In5Ga2P4As3 (Cm), O substituting for P (site 3 of 4), 1 in 12 by mBEEF (remark: doubtful: the moment doesn't fit the electron count, so bands are partly filled on this k-mesh) => total spin moment ms of the cell 0.795 Bohr magnetons, largest local magnetic moment (spin contribution) 0.057 Bohr magnetons
scheelite-type CaMoO4 (I41/a), Pt substituting for Mo, 1 in 4 by r²SCAN+rVV10 => total spin moment ms of the cell 2 Bohr magnetons, largest local magnetic moment (spin contribution) 0.616 Bohr magnetons
Al4CdAs4S (R3m), Zn on the Al site (ZnAl) (site 3 of 4), 1 in 16 by DFT (LDA) (remark: doubtful: the moment doesn't fit the electron count, so bands are partly filled on this k-mesh) => total spin moment ms of the cell 0.555 Bohr magnetons, largest local magnetic moment (spin contribution) 0.106 Bohr magnetons
CdI2-type SnSe2, vanadium on the Sn site, 11.1% V by GAM => total spin moment ms of the cell 1.075 Bohr magnetons, largest local magnetic moment (spin contribution) 1.679 Bohr magnetons
CrZr2HfN4 (I-4m2), neutral Hf vacancy (VHf), 32-atom cell by DFT (PBEsol) (remark: doubtful) => total spin moment ms of the cell 10.04 Bohr magnetons
TiGeSe6 (P-1), Y on the Ti site (YTi), 1 in 4 by HSE06+D3(BJ) (remark: doubtful) => total spin moment ms of the cell 0.500 Bohr magnetons, largest local magnetic moment (spin contribution) 0.096 Bohr magnetons
Cs2As3 (Fmmm), Pb on the As site (PbAs) (site 2 of 2), 1 in 18 by DFT (LDA) (remark: doubtful: the moment doesn't fit the electron count, so bands are partly filled on this k-mesh) => total spin moment ms of the cell 0.554 Bohr magnetons, largest local magnetic moment (spin contribution) 0.241 Bohr magnetons
Cd3MgSe2Te2 (Cmm2), Sb on the Cd site (SbCd) (site 1 of 2), 1 in 12 by r²SCAN+D3(BJ) => total spin moment ms of the cell 1 Bohr magnetons, largest local magnetic moment (spin contribution) 0.328 Bohr magnetons
CsAgO (I4/mmm), Ni substituting for Ag, 1 in 12 by DFT (PBEsol) => total spin moment ms of the cell 1 Bohr magnetons, largest local magnetic moment (spin contribution) 0.759 Bohr magnetons
SnMn3C (Pm-3m), P on the C site (PC), 1 in 8 by DFT (PBEsol) (remark: doubtful) => total spin moment ms of the cell 24.44 Bohr magnetons
HoOH (F-43m), N on the O site (NO), 12.5% N by DFT (PBEsol) (remark: doubtful) => total spin moment ms of the cell 32.83 Bohr magnetons, largest local magnetic moment (spin contribution) 3.896 Bohr magnetons
MgSe (P4_2/mnm), As on the Se site (AsSe), 1 in 16 by MVS => total spin moment ms of the cell 0.992 Bohr magnetons, largest local magnetic moment (spin contribution) 0.356 Bohr magnetons
NaGeSbO5 (C2/c), N on the O site (NO) (site 2 of 3), 1 in 20 by PBEsol+D3 => total spin moment ms of the cell 1 Bohr magnetons, largest local magnetic moment (spin contribution) 0.753 Bohr magnetons
Cr2PbK2O8 (R-3m), neutral O vacancy (VO) (site 2 of 2), 26-atom cell by DFT (PBEsol) => total spin moment ms of the cell 1.993 Bohr magnetons, largest local magnetic moment (spin contribution) 1.036 Bohr magnetons
Ta3TeI7 (P6_3mc), Se on the I site (SeI) (site 2 of 3), 1 in 28 by MS0 => total spin moment ms of the cell 0.991 Bohr magnetons, largest local magnetic moment (spin contribution) 0.277 Bohr magnetons
tetragonal WO3 (P4/ncc), Ru substituting for W, 1 in 8 by DFT (PBEsol) (remark: doubtful: the moment doesn't fit the electron count, so bands are partly filled on this k-mesh) => total spin moment ms of the cell 1.333 Bohr magnetons, largest local magnetic moment (spin contribution) 0.508 Bohr magnetons
AlGaAg2O4 (I-4), Zn on the Ga site (ZnGa), 1 in 4 by vdW-DF-cx+U (remark: doubtful: a missing or small moment may come from starting with too little spin, or none) => total spin moment ms of the cell 0.001 Bohr magnetons, largest local magnetic moment (spin contribution) 0.000 Bohr magnetons
ZnTiNb2O8 (P2), neutral Nb vacancy (4-fold site), 24-atom cell by OFR2 => total spin moment ms of the cell 5 Bohr magnetons, largest local magnetic moment (spin contribution) 0.856 Bohr magnetons
Si2CN4 (Pc), Fe substituting for Si, 1 in 8 by PBEsol+SOC => total spin moment ms of the cell 3.997 Bohr magnetons, largest local magnetic moment (spin contribution) 3.313 Bohr magnetons, largest single-atom μ_orb (magnitude) 0.005 Bohr magnetons
NiRb2S2 (Immm), As on the S site (AsS), 6.25% As by DFT (PBEsol) => total spin moment ms of the cell 1 Bohr magnetons, largest local magnetic moment (spin contribution) 0.248 Bohr magnetons
FeSrO6I (P312), Te on the I site (TeI), 1 in 6 by DFT (PBEsol) (remark: not the ground state) => total spin moment ms of the cell 25 Bohr magnetons, largest local magnetic moment (spin contribution) 3.866 Bohr magnetons
Ca2PbBr6, S substituting for Br (next to 1 Ca and 2 Pb) in a sheet, 1 in 18 by DFT (r2SCAN) => total spin moment ms of the cell 1 Bohr magnetons, largest local magnetic moment (spin contribution) 0.409 Bohr magnetons
Co2Pt2Ni3 (C2/m), neutral C interstitial, 28-atom cell by hybrid DFT (HSE06) => total spin moment ms of the cell 30 Bohr magnetons, largest local magnetic moment (spin contribution) 2.333 Bohr magnetons
Al6GaPAs6 (R3m), neutral P self-interstitial (P_i), 42-atom cell by r²SCAN+rVV10 (remark: doubtful: the moment doesn't fit the electron count, so bands are partly filled on this k-mesh) => total spin moment ms of the cell 0.876 Bohr magnetons, largest local magnetic moment (spin contribution) 0.248 Bohr magnetons
Mg2Sn2GeO8 (C2/m), Ga substituting for Sn, 1 in 4 by OFR2 => total spin moment ms of the cell 1 Bohr magnetons, largest local magnetic moment (spin contribution) 0.453 Bohr magnetons
Al7P4As2Sb (R3m), neutral P vacancy (site 3 of 4), 56-atom cell by AM05 (remark: doubtful) => total spin moment ms of the cell 0.323 Bohr magnetons, largest local magnetic moment (spin contribution) 0.018 Bohr magnetons
Zn3MgSTe3 (Amm2), neutral Mg vacancy (VMg), 32-atom cell by DFT (r2SCAN) (remark: doubtful: the moment doesn't fit the electron count, so bands are partly filled on this k-mesh) => total spin moment ms of the cell 1.891 Bohr magnetons, largest local magnetic moment (spin contribution) 0.249 Bohr magnetons
Sc2Se3, Pb on the Sc site (PbSc) in a sheet, 1 in 14 by r²SCAN+rVV10 => total spin moment ms of the cell 1 Bohr magnetons, largest local magnetic moment (spin contribution) 0.148 Bohr magnetons
CdAg3KC6N6 (P312), neutral C vacancy (VC), 34-atom cell by PBEsol+SOC => total spin moment ms of the cell 2.027 Bohr magnetons, largest local magnetic moment (spin contribution) 1.194 Bohr magnetons, largest single-atom μ_orb (magnitude) 0.008 Bohr magnetons
Zn2SnSe4 (I-42m), Sb substituting for Sn, 1 in 5 by DFT (r2SCAN) => total spin moment ms of the cell 1 Bohr magnetons, largest local magnetic moment (spin contribution) 0.142 Bohr magnetons
Cs2Li4AsSb (Pmm2), neutral Sb vacancy, 32-atom cell by r²SCAN+D3(BJ) => total spin moment ms of the cell 0.993 Bohr magnetons, largest local magnetic moment (spin contribution) 0.017 Bohr magnetons
SnLi2S3 (C2/c), neutral Sn vacancy (VSn) (site 2 of 2), 24-atom cell by PBEsol+SOC (remark: doubtful: the moment doesn't fit the electron count, so bands are partly filled on this k-mesh) => total spin moment ms of the cell 1.498 Bohr magnetons, largest local magnetic moment (spin contribution) 0.149 Bohr magnetons, largest single-atom μ_orb (magnitude) 0.002 Bohr magnetons